Q: What does PBEsol on HSE06 geometries give for Ge on Al's site next to Hf on Al's site in α-Al2O3 (R-3c) (charge -1, spin 1/2, about C3 symmetry, nucleus: O with 4 Al at 1.86 to 1.98 Å, 3.02 Å from the atom with the most spin, mean of 3 alike)?
A: The Fermi contact hyperfine coupling a_iso of ¹⁷O is -23.2 MHz, the electron–nuclear dipolar coupling constant T for ¹⁷O (A∥ = A_iso + 2T) is -2.39 MHz, the ¹⁷O quadrupolar coupling constant CQ is 2.11 MHz and the spin density integrated over the atom's Voronoi cell is 0.030 electrons.

Task: estimate the PBEsol result for the band of the Ru-O stretch of O bonded to Mo and Ru (mixed with the Mo-Cl stretch of Cl bonded to Mo; one mode per cell) at the reacting site after the step MoO2Cl2 → MoOCl2* + O* on bare Ru(0001) (1.0 nm² cell) (remark: such values missed their lab check in r2SCAN+rVV10; the product may have lower forms).
Answer: harmonic wavenumber 382 cm-1

Task: estimate the PBEsol ΔSCF on r²SCAN+rVV10 geometries result for a C atom (in C5H5; bonded to 2 H and 2 C) of reacted MgCp2 (turned into C10H10ClMg (with Cl from the slab, on Cl and Si)) on (100)-oriented Si₀.₅Ge₀.₅ in the 2×1 dimer reconstruction with one chemisorbed Cl at every dimer atom (coverage 0.82 per nm²) (remark: its lab check passed, but had no case like this; one random arrangement of the alloy; other products may be lower).
Answer: C 1s binding energy (referenced to the vacuum level of the adsorbate-free surface, calibrated to one measured line) 290.24 eV

Task: estimate the HSE06-D3(BJ)//r²SCAN+rVV10 result for the etch step (*Si)2SiBr2 → the surface without it + SiBr2(g) (SiBr2 leaving; once the site has reacted with 1 Br2) on (2×1) Si(100) with Br on every dimer atom, one each (1.18 nm² cell) (remark: r2SCAN+rVV10 missed its lab check on desorption; includes the strain of a crowded layer; one ligand starts as a bridge to another atom; other bonds change too).
Answer: desorption energy (E_des) of the gas-phase product 0.55 eV